DFT results

formula; symmetry; system; theory; remark; result
gas-phase protolysis Pt(MeCp)(CH3)3 + H2O2 → Pt(MeCp)(CH3)2(OOH) + CH4; -; -; ωB97M-V//ωB97X-D3(BJ); -; "Eckart tunnelling correction κ for the highest-energy TS at 100 °C 3.9; Eckart tunnelling correction κ for the highest-energy TS at 200 °C 2.2; Eckart tunnelling correction κ for the highest-energy TS at 300 °C 1.6; Eckart tunnelling correction κ for the highest-energy TS at 400 °C 1.4"
wurtzite Zn0.67Mg0.33O with La on 12.5% of the cation sites and compensating vacancies on 6.25% of the cation sites; -; stress-free, one quasi-random Zn23Mg16La6O48 cell; DFT-LDA; not checked against measurements; "static dielectric constant in the c-plane, strain-clamped 10.53; static k value along c at fixed strain 12.87"
the gas-phase protolysis Si(CH3)3(N(CH3)2) + HCl → SiCl(CH3)3 + HN(CH3)2; -; -; PBE0-D3(BJ)//ωB97X-D3(BJ); the same calculation in ωB97M-V missed its lab check on activation energies; activation enthalpy at 298 K relative to the separated reactants on the singlet surface 5.2 kJ/mol
wurtzite AlN; -; Al_N defect, charge 0, spin 1, about C3v symmetry, nucleus: Al with 3 N at 1.90 Å and 1 Al at 2.29 Å, 2.29 Å from the atom with the most spin; HSE06 hybrid DFT; the isotropic part lacks core polarization; "smallest-magnitude principal component of A(²⁷Al) -18.3 MHz; aluminum-27 A-tensor principal value ranked second by magnitude -18.3 MHz; largest-magnitude principal value of the ²⁷Al hyperfine tensor -21.2 MHz"
α-cristobalite SiO2(101) with 4.9 single silanols per nm²; -; F atom (bonded to Ga) of intact adsorbed GaF3, coverage 0.61 per nm²; r²SCAN ΔSCF on r²SCAN+rVV10 geometries; not checked against measurements; "F 1s BE shift (reference: F attached to Ga in GaF3 vapor) -1.88 eV; initial-state F 1s chemical shift referenced to Ga-bonded F in the free GaF3 molecule -1.23 eV; screening term in ΔEB(F 1s) relative to Ga-bound F in GaF3(g) -0.65 eV"
InGaZnO4; P2/m; (Ga_Zn + Li_Zn) complex, ordered-cation model, ground-state structure for each q; HSE06 hybrid DFT; "the supercell may bias an open shell's anisotropy; not checked against measurements"; "formation energy relative to the unstrained crystal at -1.5% hydrostatic volume strain, charge +1, Fermi energy at the valence band edge -13 meV; formation energy relative to the unstrained crystal at +1.5% hydrostatic volume strain, charge +1, Fermi energy at the valence band edge 5 meV; formation enthalpy change of the defect in charge state +1 with -2% equibiaxial strain in the (001) plane, Fermi energy at the valence-band edge -229 meV; formation enthalpy change of the defect in charge state +1 with +2% equibiaxial strain in the (001) plane, Fermi energy at the valence-band edge 202 meV; change in defect formation energy at -1% strain under uniaxial stress along [100], charge state +1, Fermi level at the VBM -22 meV; change in defect formation energy at +1% strain under uniaxial stress along [100], charge state +1, Fermi level at the VBM 20 meV"
dissociation of adsorbed MoO(NH3)Cl2 into adsorbed MoO(NH2)Cl2 and H on Mo/N-terminated β-Mo2N(001); -; -; harmonic transition-state theory on optB88-vdW//rev-vdW-DF2; the same calculation in rev-vdW-DF2 missed its lab check on barriers; "log10 of the forward rate constant in s⁻¹ at 200 °C 5.2; log10 of the forward rate constant in s⁻¹ at 300 °C 6.4; log10 of the forward rate constant in s⁻¹ at 400 °C 7.2; log10(k_rev/s⁻¹) at 300 °C, per site at unit coverages -2.6"
gaseous V(SH); -; name: (sulfanyl)vanadium; PBE0-D3(BJ)//ωB97X-D3(BJ); "not checked against measurements; not a one-electron transition, so may not be a spectrum's first strong band"; "vertical electron affinity (VEA) 0.72 eV; VDE (anion) 0.84 eV"